formula & symmetry & case & theory & remark & result & measured \\
\hline
rhombohedral Al$_{2}$AsSb & R3m & +1.6% biaxial strain in the (10-10) plane & PBEsol & without LO-TO splitting & highest zone-center phonon 344 cm⁻¹ & - \\
tetragonal calcium titanium zirconium oxide (Ca$_{2}$TiZrO$_{6}$) & P4/mmm & at 8 GPa & r2SCAN & - & lattice constant a 5.550 Å; lattice constant c 3.959 Å; density 4.293 g/cm³; mean distance to the nearest neighbour 2.098 Å; shortest distance from Zr to its first shell of neighbours 1.979 Å; longest distance from Zr to its first shell of neighbours 2.026 Å & - \\
rhombohedral cobalt monoaluminide & R$\bar{3}$m & +0.5% biaxial strain in the (0001) plane & r2SCAN+rVV10 & - & theoretical band gap 0.00 eV & unstrained CoAl (Pm-3m): band gap = 0 eV (metallic, no gap) \\
tetragonal barium zirconium tin oxide (Ba$_{4}$Zr$_{3}$SnO$_{12}$) & P4/mmm & - & MACE-MPA-0 (machine-learned potential) & without LO-TO splitting & highest zone-center phonon 706 cm⁻¹ & - \\
monoclinic zirconium chloride & P2/c & -1.2% biaxial strain in the (010) plane & PBE+D3(BJ) & without LO-TO splitting & highest zone-center phonon 399 cm⁻¹ & - \\
tetragonal indium gallium antimonide (In$_{4}$GaSb$_{5}$) & I$\bar{4}$m2 & - & PBE & - & bulk modulus 38 GPa & - \\
hexagonal PbScPI$_{2}$ & P$\bar{6}$m2 & - & r2SCAN+rVV10 & - & volume 39.3 Å³ per atom & - \\
monoclinic SnSiGeO$_{6}$ & P2 & - & PBE & - & formation energy -1.87 eV per atom & - \\
tetragonal calcium titanium ruthenium oxide (Ca$_{2}$TiRuO$_{6}$) & P4/mmm & on the lattice of Sr2TiRuO6 & rVV10 & doubtful & largest spin moment on one atom 0.403 μB & - \\
monoclinic Al$_{4}$NPAs$_{2}$ & Cm & -3% biaxial strain in the (001) plane & PBEsol & - & energy relative to the unstrained cell 14.68 meV/atom; mean in-plane stress, positive in tension -4.321 GPa & - \\
BaSrHf2O6 & P4/mmm & +1% biaxial strain in the (001) plane & PBE & - & lattice constant a 4.207 Å; lattice constant c 8.293 Å; density 7.669 g/cm³; mean distance to the nearest neighbour 2.255 Å; shortest distance from Ba to its first shell of neighbours 2.975 Å; longest distance from Ba to its first shell of neighbours 2.987 Å & - \\
rhombohedral magnesium zinc selenide (MgZnSe$_{2}$) & R3m & - & PET-OMAD-S (machine-learned potential) & - & volume 24.2 Å³ per atom & - \\
MnSSe & - & sheet & PBE & doubtful & work function 5.07 eV & - \\
ScSb3Se4Te2 & R3m & +2% uniaxial strain along [0001] & MACE-MPA-0+D3(BJ) (machine-learned potential) & - & volume 27.6 Å³ per atom & - \\
HgZnS2 & P3m1 & -0.5% biaxial strain in the (10-10) plane & PBE+D3(BJ) & - & volume 22.7 Å³ per atom & - \\
monoclinic iron cobalt platinum boride (FeCoPt$_{2}$B$_{4}$) & Pm & -1.6% biaxial strain in the (100) plane & LDA & - & energy relative to the unstrained cell 5.239 meV/atom; mean in-plane stress, positive in tension -5.992 GPa & - \\
orthorhombic hafnium molybdenum nitride (Hf$_{3}$MoN$_{4}$) & Imm2 & - & PBE & - & density of states within about 0.2 eV of the Fermi level 0.355 states/eV per atom & - \\
rhombohedral Li$_{4}$PCl & R$\bar{3}$m & - & PBEsol & - & shear modulus (Hill average) 18.50 GPa; Young's modulus (Hill average) 44.15 GPa; elastic constant C11 68.67 GPa; elastic constant C12 12.52 GPa; elastic constant C13 7.33 GPa & - \\
TaNb3P4 & C2 & - & PET-OMAD-S (machine-learned potential) & - & volume 15.5 Å³ per atom & - \\
cubic LiPdAl$_{2}$ intermetallic & Fm$\bar{3}$m & - & WC & - & lowest optical phonon at the zone centre (negative if imaginary) 194.1 cm⁻¹ & - \\
monoclinic ruthenium tetraoxide & C2/c & at 2 GPa & r2SCAN+rVV10 & - & electron effective mass 2.55 electron masses & - \\
rhombohedral tin silicide (SnSi$_{4}$) & R3m & on the lattice of GeSi4 & PET-OMat-S (machine-learned potential) & - & lowest optical phonon at the zone centre (negative if imaginary) 39.50 cm⁻¹ & - \\
rhombohedral scandium indium oxide (Sc$_{3}$InO$_{6}$) & R3 & -3.6% uniaxial strain along [0001], other dimensions held & PBE & - & theoretical band gap 3.83 eV & - \\
Al2GaInO6 & R3 & +3% uniaxial strain along [11-20] & MACE-MPA-0 (machine-learned potential) & - & energy relative to the unstrained cell 7.505 meV/atom; uniaxial stress, positive in tension 8.010 GPa & - \\